First-principles data

- Ce3Te4 (space group I-43d), (211) surface plane: DFT-r2SCAN γ_surf 0.5 J m-2
- Ni2Te (space group P-3m1), (0001) surface plane, NSP calculation: r²SCAN+rVV10 γ_surf 0.2 J m-2